[HSE06+D3] NOCl in Pnma: V/N = 19.2 Å^3/atom